Simulation summary

Formula & Symmetry & Case & Method & Remark & Result \\
\hline
TaMo7 & No. 123 & -2.4% [110] uniaxial strain, lateral dimensions fixed & EAM (force field) & - & E(ε) − E(0) 12.65 meV per atom; uniaxial stress (tension positive) -10.77 GPa \\
LaTaN2O & No. 69 & biaxially strained by +0.75% in the (001) plane & DFT (r2SCAN) & - & E(ε) − E(0) 1.757 meV per atom; mean in-plane stress (negative in compression) 3.094 GPa \\
Sc2Ru3Co & No. 166 & +1% [0001] uniaxial strain & PET-OMat-S (machine-learned potential) & - & E(ε) − E(0) 1.066 meV per atom; uniaxial stress (tension positive) 2.175 GPa \\
ZnSiO3 & No. 72 & +1% [001] uniaxial strain & PET-OMat-S (machine-learned potential) & - & E(ε) − E(0) 0.763 meV per atom; uniaxial stress (tension positive) 1.717 GPa \\
Fr2ZnCdAs2 & P-6m2 & +1.5% biaxial strain in the (0001) plane, other dimensions held & SG4 & - & E(ε) − E(0) 4.038 meV per atom; mean in-plane stress (negative in compression) 1.395 GPa \\
Ba2SrIn2As4 & C2/m & +0.8% biaxial strain in the (001) plane & PET-OMat-S (machine-learned potential) & - & E(ε) − E(0) 0.785 meV per atom; mean in-plane stress (negative in compression) 0.500 GPa \\
Ag2HgGeSe4 & No. 31 & biaxially strained by +1% in the (001) plane & PET-OMat-S (machine-learned potential) & - & E(ε) − E(0) 1.213 meV per atom; mean in-plane stress (negative in compression) 0.706 GPa \\
Ru2FeAl & Fm-3m & -0.8% biaxial strain in the (110) plane & MACE-MPA-0 (machine-learned potential) & not the ground state & E(ε) − E(0) 2.368 meV per atom; mean in-plane stress (negative in compression) -3.582 GPa \\
In2F3 & No. 12 & biaxially strained by -0.75% in the (001) plane & DFT (PBEsol) & - & E(ε) − E(0) 0.662 meV per atom; mean in-plane stress (negative in compression) -0.485 GPa \\
In2Al4As5Bi & No. 156 & biaxially strained by -2.25% in the (0001) plane & AM05 & - & E(ε) − E(0) 11.04 meV per atom; mean in-plane stress (negative in compression) -3.066 GPa \\
GaSb & - & biaxially strained by -0.8% in the (001) plane & DFT (r2SCAN) & - & E(ε) − E(0) 1.156 meV per atom; mean in-plane stress (negative in compression) -0.758 GPa \\
MgCu7S5Se3 & No. 156 & under biaxial strain of +1.5% in the (0001) plane, other dimensions fixed & PET-MAD-S 1.6 (machine-learned potential) & - & E(ε) − E(0) 4.439 meV per atom; mean in-plane stress (negative in compression) 2.426 GPa \\
CaTiGe2O7 & No. 5 & biaxially strained by -1% in the (001) plane & MACE-MPA-0 (machine-learned potential) & - & E(ε) − E(0) 1.369 meV per atom; mean in-plane stress (negative in compression) -1.717 GPa \\
Sr2CuO2I & No. 166 & biaxially strained by -2.4% in the (0001) plane & DFT-LDA & - & E(ε) − E(0) 9.346 meV per atom; mean in-plane stress (negative in compression) -2.745 GPa \\
alpha-quartz SiO2 & - & strained +3.6% in shear between [11-20] and [0001] & non-SCC DFTB (tight binding) & - & E(ε) − E(0) 2.313 meV per atom; shearing stress 1.644 GPa \\
Sc8In2AlGa & No. 44 & biaxially strained by +3% in the (100) plane & PET-OMat-S (machine-learned potential) & - & E(ε) − E(0) 13.32 meV per atom; mean in-plane stress (negative in compression) 2.975 GPa \\
VFe2Al & Fm-3m & -0.5% biaxial strain in the (001) plane & PET-OMat-S (machine-learned potential) & - & E(ε) − E(0) 0.842 meV per atom; mean in-plane stress (negative in compression) -2.308 GPa \\
Cu3AgTiTe4 & No. 23 & biaxially strained by -2.4% in the (001) plane & PET-OMAD-S (machine-learned potential) & - & E(ε) − E(0) 6.098 meV per atom; mean in-plane stress (negative in compression) -1.728 GPa \\
Gd2Sn2O7 & Fd-3m & +3.6% shear strain between [110] and [001] & SevenNet-l3i5 (machine-learned potential) & - & E(ε) − E(0) 4.298 meV per atom; shearing stress 2.836 GPa \\
Fe2Mn & No. 12 & -1.5% [010] uniaxial strain & PET-OMat-S (machine-learned potential) & - & E(ε) − E(0) 0.877 meV per atom; uniaxial stress (tension positive) -1.365 GPa \\
Pb6CdSnSe8 & No. 10 & -1% [100] uniaxial strain & DFT (r2SCAN) & - & E(ε) − E(0) 0.524 meV per atom; uniaxial stress (tension positive) -0.556 GPa \\
CuFeO2 & No. 12 & biaxially strained by -1.2% in the (001) plane & DFT (PBEsol) & doubtful & E(ε) − E(0) 1.471 meV per atom \\
ScPt2Ga7 & No. 139 & biaxially strained by -1.2% in the (110) plane & DFT (PBEsol) & doubtful & E(ε) − E(0) 2.334 meV per atom \\
chalcopyrite CdSnAs2 & - & +2% [100] uniaxial strain & DFT (r2SCAN) & - & E(ε) − E(0) 1.560 meV per atom; uniaxial stress (tension positive) 0.945 GPa \\
AgAuCl4 & No. 12 & +4.5% [001] uniaxial strain & r2SCAN+D3(BJ) & - & E(ε) − E(0) 3.858 meV per atom; uniaxial stress (tension positive) 1.110 GPa \\
LiNbO2 & No. 194 & -1.2% [11-20] uniaxial strain & SevenNet-0 (machine-learned potential) & - & E(ε) − E(0) 0.789 meV per atom; uniaxial stress (tension positive) -2.119 GPa \\
In5SnSb2AsTe & No. 1 & biaxially strained by +2% in the (001) plane & PET-OMat-S+D3(BJ) (machine-learned potential) & - & E(ε) − E(0) 4.628 meV per atom; mean in-plane stress (negative in compression) 1.106 GPa \\
3R-WS2 & R3m & +0.5% uniaxial strain along [1-100] & rev-vdW-DF2 & - & E(ε) − E(0) 0.259 meV per atom; uniaxial stress (tension positive) 1.119 GPa \\
Sn3Ge2Si7 & P3m1 & +2% biaxial strain in the (11-20) plane, other dimensions held & r2SCAN+SOC & - & E(ε) − E(0) 10.57 meV per atom; mean in-plane stress (negative in compression) 3.382 GPa \\
Ta2Co2Al & P4/mbm & +1.5% biaxial strain in the (001) plane & MS-B86bl & doubtful & E(ε) − E(0) 4.357 meV per atom \\
Ba2Bi2O7 & No. 12 & biaxially strained by -3.6% in the (010) plane & PET-MAD-S 1.6 (machine-learned potential) & - & E(ε) − E(0) 8.295 meV per atom; mean in-plane stress (negative in compression) -1.761 GPa \\
ScIn3AlN5 & No. 44 & biaxially strained by +3% in the (001) plane & DFT (r2SCAN) & - & E(ε) − E(0) 10.18 meV per atom; mean in-plane stress (negative in compression) 3.709 GPa \\